First-principles data

CrNbTe5 (P21/m), scheme: MBD-FI, parts: layers
functional: HSE06 without dispersion (on r2SCAN+rVV10's structures)
exfoliation energy (HSE06, no vdW correction): 0.8 meV/Å^2

Ta5GeSi2 (I4/mcm), (103) surface
functional: DFT (r2SCAN)
surface energy: 2.72 J/m²

Ga9Cu5Se16 (P-4m2)
functional: DFT (r2SCAN)
crystal density: 5.37 g cm⁻³
energy relative to the most stable decomposition products: 7 meV per atom
cohesion energy: 3.46 eV/atom

Mg6SiO8 (Fm-3m)
functional: DD-r2SCANH
bandgap difference (lowest direct − fundamental, DD-r2SCANH): 0.02 eV

Zr4Ni2N (Fd-3m), (111) surface
functional: DFT (r2SCAN)
remark: on the ZrNi side of (111), with the saddle 0.98 eV below the gas
dissociative adsorption barrier of gas-phase H2O (r2SCAN): 0.00 eV

MnMgO3 ilmenite
functional: hybrid DFT (HSE06)
calculated minimum direct band gap: 4.26 eV

GaSb3O6 (Cmc21)
functional: G0W0@r2SCAN
calculated G0W0 band gap: 4.52 eV

InCa3P3 (Pnma)
functional: DFT (r2SCAN)
cell volume per atom: 24.1 Å³ per atom

Ba2CaSeO6 (Fm-3m)
functional: hybrid DFT (HSE06)
calculated minimum direct band gap: 4.26 eV

InHf2N (P63/mmc), dilute C impurity
functional: DFT (r2SCAN)
ΔH_sol(C on N site): -2.70 eV
ΔH_sol(C on N site) at saturation: -0.20 eV
volume change per C atom substituting for N: 2.6 Å³

RuNbTa2 (Fm-3m)
functional: DFT (r2SCAN)
bulk modulus B_0: 234 GPa

MnNi5 (Cmmm)
functional: DFT (r2SCAN)
formation energy from the elements: -0.13 eV/atom

B33 PtZr(131) surface
functional: DFT (r2SCAN)
electron work function: 3.77 eV

TiSe5 (Cmcm)
functional: vdW-DF3-opt2
sliding barrier ΔE_slide: 3.63 meV/Å^2
sliding barrier ΔE_slide (larger value if there are two inequivalent gaps): 3.63 meV/Å^2

Fe11Si5(110) surface (Pm-3m)
functional: RPBE
RPBE ΔE_ads(*H): -0.73 eV
RPBE ΔE_ads(*S): -2.26 eV
difference in energy of adsorption (H minus S) at the GGA-RPBE level: 1.53 eV

AlGa14CoO24 (P1)
functional: DFT (r2SCAN)
crystal density: 5.82 g cm⁻³
energy relative to the most stable decomposition products: 9 meV per atom
cohesion energy: 5.01 eV/atom

Cu4Mg9Y11 (Cmmm)
functional: DFT (r2SCAN)
lowest formation energy of an A_B + B_A antisite defect pair: 0.71 eV

Cu2ZnSnS4 (I-4)
functional: HSEsol
calculated minimum direct band gap: 1.42 eV
calculated fundamental gap including spin–orbit effects: 1.42 eV
crystal density: 4.68 g cm⁻³
energy relative to the most stable decomposition products: -19 meV per atom
expt.: density = 4.56 g/cm³ (kesterite)

HgCd4S5 (I-4)
functional: hybrid DFT (HSE06)
cell volume per atom: 25.6 Å³ per atom

In2CaO4 (Fd-3m)
functional: r2SCAN+rVV10
crystal density: 5.59 g cm⁻³
energy relative to the most stable decomposition products: 34 meV per atom
cohesion energy: 5.00 eV/atom

CdRh2Zr (Fm-3m)
functional: DFT (r2SCAN)
shear modulus: 62 GPa
Young's modulus E: 167 GPa

Zn4TeSe3 (Pmm2)
functional: HSE06+D3
formation energy from the elements: -0.74 eV/atom

rutile HfO2 (P42/mnm), (100) surface
functional: DFT (r2SCAN)
surface energy: 1.49 J/m²

FeSr2N2 (P-1)
functional: DFT (r2SCAN)
remark: the magnetic order is undecided
maximum magnetic moment on an individual atom: 2.62 μB
magnetization: 0.05 T
energy change from FM to the most stable non-FM ordering: -194 meV per magnetic atom

Ta2TiSe4 (C2/m)
functional: r2SCAN+rVV10
cell volume per atom: 19.7 Å³ per atom

La2SiO5 (P21/c), neutral lanthanum vacancy
functional: DFT (r2SCAN)
change in net magnetic moment per vacancy: 1 μB

1T-PtTe2
functional: r2SCAN+D4
bulk modulus B_0: 53 GPa

Rh4GeAs3 (Pm)
functional: DFT (r2SCAN)
bulk modulus B_0: 176 GPa

Ca2AsI (R-3m)
functional: r2SCAN+rVV10
magnetic moment: 0.00 Bohr magnetons per atom

Pt6Cu5As (C2/m)
functional: DFT (r2SCAN)
shear modulus: 57 GPa
Young's modulus E: 155 GPa

Zn16O15S (Cm)
functional: B3LYP
cell volume per atom: 12.7 Å³ per atom

In2AgAsSe2 (I-4m2)
functional: hybrid DFT (HSE06)
cell volume per atom: 28.3 Å³ per atom